{"compound": "low-density a-InGaZnO₄ (ρ = 5.53 g/cm³)", "system": "Zn atom (bonded to 5 O at 1.94 to 2.29 Å), defect-free quenched configuration #1", "method": "HSE06 on r2SCAN geometries", "remark": "such values missed their lab check; a learned potential made the glass; the sign means little, as η is near 1", "quadrupole coupling C_Q of ⁶⁷Zn [MHz]": 15.4}